Calculated properties

formula, symmetry, system, theory, remark, result
Ti4C3N, "Pm-3m, #221", +3% axial strain in the [001] direction, DFT (LDA), -, "density of states within about 0.2 eV of the Fermi level 0.221 states/eV per atom; energy relative to the unstrained cell 13.51 meV/atom; uniaxial stress, positive in tension 14.53 GPa"
rock-salt TiC, Fm-3m, -, DFT-PBE, -, density of states within about 0.2 eV of the Fermi level 0.150 states/eV per atom; mean Fermi velocity 5.655 10⁵ m/s
MoReC2S2, "P2/m, #10", -, LDA (VWN), -, density of states within about 0.2 eV of the Fermi level 0.372 states/eV per atom
CuGaO2, "P6_3/mmc, #194", keeping the CuInO2 lattice, TPSS, doubtful, density of states within about 0.2 eV of the Fermi level 0.059 states/eV per atom
ordered Zr0.5Ti0.5S1.5Se0.5, "P3m1, #156", -, DFT (LDA), -, density of states within about 0.2 eV of the Fermi level 0.203 states/eV per atom
NiVS4, "P-6m2, #187", -, DFT-r2SCAN, -, density of states within about 0.2 eV of the Fermi level 0.497 states/eV per atom; spin polarisation near the Fermi level -51.07 %; largest spin moment on one atom 0.775 μB
HfWN, "Cm, #8", -, AM05, -, density of states within about 0.2 eV of the Fermi level 0.326 states/eV per atom
K2AuInI6, "P4/mmm, #123", -, DFT-PBE, doubtful, density of states within about 0.2 eV of the Fermi level 0.112 states/eV per atom
VWN2, "Imm2, #44", -3% axial strain in the [100] direction, DFT-PBEsol, -, "density of states within about 0.2 eV of the Fermi level 0.474 states/eV per atom; mean Fermi velocity 4.393 10⁵ m/s; energy relative to the unstrained cell 17.99 meV/atom; uniaxial stress, positive in tension -21.27 GPa"
NiPd2In, "F-43m, #216", -, DFT-PBEsol, -, density of states within about 0.2 eV of the Fermi level 0.527 states/eV per atom; mean Fermi velocity 5.082 10⁵ m/s
NbMoS3Se, P3m1, -, rev-vdW-DF2, -, density of states within about 0.2 eV of the Fermi level 0.467 states/eV per atom
ordered ZnS0.5Se0.5, "R-3m, #166", -, DFT-PBEsol, -, density of states within about 0.2 eV of the Fermi level 0.200 states/eV per atom
TiAl, I41/amd, -, DFT-PBE, -, "density of states within about 0.2 eV of the Fermi level 0.556 states/eV per atom; mean Fermi velocity 3.049 10⁵ m/s; Drude plasma energy (mean over directions) 2.731 eV; Drude plasma energy (in the basal plane) 2.584 eV; Drude plasma energy (along c) 3.003 eV; resistivity times mean free path, ρλ (mean over directions) 23.18 10⁻¹⁶ Ω m²"
ordered Ti0.6Zr0.4N, "R-3m, #166", -, WC, -, density of states within about 0.2 eV of the Fermi level 0.383 states/eV per atom
ZrMoS4, "P-6m2, #187", -, r2SCAN+rVV10, doubtful, density of states within about 0.2 eV of the Fermi level 0.149 states/eV per atom
HfNbO4, Cmmm, -, DFT-PBEsol, -, density of states within about 0.2 eV of the Fermi level 0.493 states/eV per atom